Simulation summary

Formula  System  Functional  Remark  Mean ICOHP per F–Ga bond, added F with 1 Ga neighbours [eV]  Mean BO(F–Ga) by ICOBI, added F bonded to 1 Ga
initially bare GaN(10-10) surface at HF coverage of 1.0 nm⁻²  0.99 nm² surface cell  r2SCAN+rVV10  from a provisional projection  -7.08  0.66